Simulation summary

aqueous conversion of [Ce(C2H4NO2)(OH)(H2O)5]⁺ (distorted dodecahedral, doublet, ligand bound by 1 amine N and 1 carboxyl O) to [Ce(C2H4NO2)(OH)(H2O)4]⁺ (pentagonal bipyramidal, doublet, ligand bound by 1 amine N and 1 carboxyl O), balanced by liquid water; ligand, in any protonation state: glycinate
functional: LC-ωPBE-D3(BJ)/SMD//B3LYP-D4 with no outer waters
remark: not checked against measurements
standard ΔG at 25 °C: -3.7 kJ mol⁻¹

aqueous conversion of [Ce(SO4)2(OH)(H2O)3]⁻ (dodecahedral, singlet, ligand bound by 4 sulfuryl O) to [Ce(SO4)2(OH)(H2O)4]⁻ (capped square antiprismatic, singlet, ligand bound by 4 sulfuryl O), balanced by liquid water; ligand, in any protonation state: sulfate
functional: ωB97M-V/SMD//B3LYP-D4 with 12 explicit outer waters and a learned potential's vibrations
remark: not checked against measurements; unsure by about 10 kJ/mol
standard ΔG at 25 °C: 22.0 kJ mol⁻¹

aqueous conversion of [Hf(C3H6NO2)(OH)3(H2O)] (distorted octahedral, singlet, ligand bound by 1 amine N and 1 carboxyl O) to [Hf(C3H7NO2)(OH)4(H2O)] (octahedral, singlet, ligand bound by 1 carboxyl O, protonated at amine N), balanced by liquid water; ligand, in any protonation state: L-alaninate
functional: PBE0-D3(BJ)/SMD//B3LYP-D4 with no outer waters
remark: not checked against measurements
standard ΔG at 25 °C: 16.5 kJ mol⁻¹

aqueous conversion of [Ce(OH)3(H2O)4]⁺ (pentagonal bipyramidal, singlet) to [CeO(OH)(H2O)4]⁺ (octahedral, singlet), stoichiometry completed with H₂O(l)
functional: LC-ωPBE-D3(BJ)/SMD//B3LYP-D4 with no outer waters
remark: not checked against measurements
standard ΔG at 25 °C: -26.5 kJ mol⁻¹

aqueous conversion of [As(C2O4)(OH)] (trigonal pyramidal, singlet, ligand bound by 2 carboxyl O) to [As(C2HO4)(OH)2] (trigonal pyramidal, singlet, ligand bound by 1 carboxyl O, protonated at carboxyl O), balanced by liquid water; ligand, in any protonation state: oxalate
functional: PBE0-D3(BJ)/SMD//B3LYP-D4 with no outer waters
remark: not checked against measurements
standard ΔG at 25 °C: 12.1 kJ mol⁻¹

aqueous conversion of [CdCl2(H2O)4] (octahedral, singlet) to [CdCl2(H2O)2] (tetrahedral, singlet), stoichiometry completed with H₂O(l)
functional: LC-ωPBE-D3(BJ)/SMD//B3LYP-D4 with no outer waters
remark: not checked against measurements
standard ΔG at 25 °C: -16.7 kJ mol⁻¹

aqueous conversion of [Ti(C7H5O2)(OH)3(H2O)2] (distorted octahedral, singlet, ligand bound by 1 carboxyl O) to [Ti(C7H5O2)(OH)3] (trigonal bipyramidal, singlet, ligand bound by 2 carboxyl O), balanced by liquid water; ligand, in any protonation state: benzoate
functional: LC-ωPBE-D3(BJ)/SMD//B3LYP-D4 with no outer waters
remark: not checked against measurements
standard ΔG at 25 °C: -6.0 kJ mol⁻¹

aqueous conversion of [Hf(C2H4NO2)(OH)3(H2O)2] (distorted pentagonal bipyramidal, singlet, ligand bound by 1 O on N and 1 carbonyl O, protonated at amide N) to [Hf(C2H4NO2)(OH)3(H2O)] (octahedral, singlet, ligand bound by 1 O on N and 1 carbonyl O, protonated at amide N), balanced by liquid water; ligand, in any protonation state: acetohydroxamate
functional: LC-ωPBE-D3(BJ)/SMD//B3LYP-D4 with no outer waters
remark: not checked against measurements
standard ΔG at 25 °C: -27.2 kJ mol⁻¹